Formula, Case, Method, Remark, Activation energy for diffusion [eV]
excess carbon atom in a-WN, "single configuration, highest saddle point along the easiest infinite (percolating) pathway, N/W/W/W neighbours at 1.37/2.01/2.02/2.32 Å, no zero-point correction", r²SCAN, "not checked against measurements; a most stable site has a host atom moved to another place, and a lower one may have been missed; a lower path may have been missed; for H in metallic glasses such barriers are mostly above the measured ones; a learned potential made the glass", 3.50